First-principles data

Within HSE06, CuNb2Ru (Fm-3m) (remark: without LO-TO splitting) is found to have a highest zone-center phonon of 180 cm-1.
Experimentally, MnNiO3 (R-3) has an ordered moment of 2.2 μB (for Mn, neutron diffraction). ilmenite-type MnNiO3 (R-3) was studied in ωB97X, where its largest spin moment on one atom equals 2.856 μB.